Simulation summary

According to r²SCAN, Ho₈Mg₅Ni₆ in P4/mbm, no. 127 has a volume per atom of 22.0 Å^3/atom.
According to r2SCAN+rVV10, YGaSe₂ in R3̄m, no. 166 has a volume per atom of 26.0 Å^3/atom.